DFT-LDA run on Sn2Ge3C(100) slab (Imm2, No. 44), 9.7 Å thin film finished: electron affinity χ = 4.53 eV
DFT (PBEsol) run on TlHBr2(100) slab (I4/mcm, No. 140), 3.7 Å thin film finished: electron affinity χ = 3.30 eV
PBE0@PBE run on CdZn2Se3(11-20) slab (P3m1, No. 156), 6.1 Å thin film finished: electron affinity χ = 3.35 eV
DFT (PBEsol) run on BaSrPBr(11-20) slab (R3m, No. 160), 6.8 Å thin film finished: electron affinity χ = 2.39 eV